Relaxed structures from a DFT study of a free-standing 0.62 nm diameter [100] nanowire of Al3Hf (I4/mmm); D022 structure, 7 atoms per repeat

They can include metastable forms, forms that only their symmetry keeps from distorting, and reference structures, such as a clean host or a free molecule. Many lattices were held, and may come from another functional.

A wire (5 Al and 2 Hf atoms), relaxed in PBEsol:
7
Lattice="3.919 0 0 0 16.7 0 0 -8.35 14.4626" pbc="T F F"
Al 0 4.175 4.701
Al 1.959 4.175 6.548
Hf 0 2.268 6.69
Hf 0 6.082 6.69
Al 1.959 2.326 8.642
Al 1.959 6.024 8.641
Al 0 4.175 8.708

A wire (5 Al and 2 Hf atoms, spin-polarized), relaxed in r2SCAN:
7
Lattice="3.919 0 0 0 16.7 0 0 -8.35 14.4626" pbc="T F F"
Al 0 4.175 4.699
Al 1.959 4.175 6.54
Hf 0 2.269 6.692
Hf 0 6.081 6.692
Al 1.959 2.353 8.646
Al 1.959 5.997 8.646
Al 0 4.175 8.705
